Computed values

According to HSE06 hybrid DFT, Cs3KRb2S6 (Imm2) has a computed E$_{gap}$ of 2.80 eV.
At the r2SCAN meta-GGA level, the (100) facet of Hf$_3$Zr$_2$Mn intermetallic (Cmmm) (9.7 Å film) shows an electronic density of states near the Fermi level (within about 0.2 eV) of 1.198 states/eV per atom.
At the HSE06 hybrid DFT level, the (110) surface of ScTiNi2 (P4/mmm) (8.5 Å film) shows an electron work function of 3.59 eV.
According to DFT (PBEsol), the point defect $\mathrm{B_{P}}$ in MgNiP (magnesium nickel phosphide) (P6$_3$/mmc) (1 in 8) has an electronic density of states near the Fermi level (within about 0.4 eV) of 0.450 states/eV per atom.
According to DFT (PBEsol), a neutral Hf vacancy in HfPd5Zn (P4/mmm) (28-atom cell, from the pure elements) has a formation enthalpy of 5.86 eV.
According to HSE06+D3(BJ), TaMo$_3$S$_7$Se (P3m1) has an electronic density of states near the Fermi level (within about 0.4 eV) of 0.162 states/eV per atom.
According to r²SCAN+D3(BJ), a sheet of Nb3TeI7 (P3m1) (3 layers) (remark: doubtful) has a VBM depth below vacuum of 4.17 eV.
According to r2SCAN meta-GGA, the (010) surface of NbMoAl6 (C2/m) (5.8 Å film) has a specific surface energy of 2.02 J m-2.